## amorphous Si$_3$N$_4$, surface groups: 4.3 NH$_2$/nm² + 4.3 NH/nm², tricarbonyl(trimethylenemethane)ruthenium adsorbed on a full inhibitor layer of butanoic acid (bound by nPrCOOH + NH2* → C4H7O2* + NH3; 4.3 per nm²), less one molecule per cell,, 1.16 nm² cell, gas at 10 Pa
transition-state theory on rev-vdW-DF2//r2SCAN+rVV10 results
remark: not checked against measurements; one patch of a glass that a learned potential made; the slab has a lower form; with estimated vibrations
log10 of the equilibrium fractional coverage by the intact molecule, ignoring reactions (250 °C): -9.3

## amorphous SiO$_2$ with 4.1 OH per 100 Å² of surface, bis(tert-butylimido)bis(dimethylamido)molybdenum adsorbed on a full inhibitor layer of trimethoxy(propyl)silane (bound by Si(nPr)(OMe)3 + H* → SiC5H13O2* + CH4O; 2.8 per nm²), 1.45 nm² cell, gas at 10 Pa
transition-state theory on rev-vdW-DF2//r2SCAN+rVV10 results
remark: not checked against measurements; one patch of a glass that a learned potential made; the slab has a lower form; with estimated vibrations
log10 of the equilibrium fractional coverage by the intact molecule, ignoring reactions (250 °C): -10.0

## bare TiN(100) surface, MoOCl4 adsorbed on a full inhibitor layer of bis(dimethylamino)dimethylsilane (bound by SiMe2(NMe2)2 → SiC4H12N* + C2H6N*; 1.1 per nm²), less one molecule per cell,, 1.78 nm² cell, gas at 10 Pa
transition-state theory on r2SCAN+rVV10 results
remark: not checked against measurements; its electronic state is in doubt; with estimated vibrations
log10 of the equilibrium fractional coverage by the intact molecule, ignoring reactions (400 °C): 0.0

## bare Mo(110) surface, dicarbonyl(methylcyclopentadienyl)(nitrosyl)molybdenum adsorbed on a full inhibitor layer of acetylacetone (enol) (bound by Hacac → C5H7O2* + ½ H2; 3.3 per nm²), less one molecule per cell,, 1.54 nm² cell, gas at 10 Pa
transition-state theory on optB88-vdW//r2SCAN+rVV10 results
remark: not checked against measurements; with estimated vibrations
log10 of the equilibrium fractional coverage by the intact molecule, ignoring reactions (250 °C): -7.2

## amorphous HfO$_2$ with 6.7 OH per 100 Å² of surface, H2O adsorbed on a full inhibitor layer of trimethoxy(propyl)silane (bound by Si(nPr)(OMe)3 + H* → SiC5H13O2* + CH4O; 2.5 per nm²), 1.19 nm² cell, gas at 10 Pa
transition-state theory on optB88-vdW//r2SCAN+rVV10 results
remark: r2SCAN+rVV10 missed its lab check on layers' densities and losses; one patch of a glass that a learned potential made
log10 of the equilibrium fractional coverage by the intact molecule, ignoring reactions (250 °C): -6.4

## bare W(110) surface, tetrakis(dimethylamido)hafnium adsorbed on a full inhibitor layer of aniline (bound by aniline → C6H6N* + ½ H2; 2.0 per nm²), less one molecule per cell,, 1.48 nm² cell, gas at 10 Pa
transition-state theory on optB88-vdW//r2SCAN+rVV10 results
remark: not checked against measurements; with estimated vibrations
log10 of the equilibrium fractional coverage by the intact molecule, ignoring reactions (250 °C): 0.0

## bare a-Al$_2$O$_3$, RuO4 adsorbed, 1.11 nm² cell, gas at 10 Pa
transition-state theory on HSE06-D3(BJ)//r2SCAN+rVV10 results
remark: not checked against measurements; one patch of a glass that a learned potential made
log10 of the equilibrium fractional coverage by the intact molecule, ignoring reactions (250 °C): -0.7

## bare Cu(111) surface, H2O adsorbed on a full inhibitor layer of methanethiol (bound by MeSH → CH3S* + ½ H2; 6.1 per nm²), 1.48 nm² cell, gas at 10 Pa
transition-state theory on optB88-vdW//r2SCAN+rVV10 results
remark: r2SCAN+rVV10 missed its lab check on layers' densities and losses
log10 of the equilibrium fractional coverage by the intact molecule, ignoring reactions (250 °C): -7.6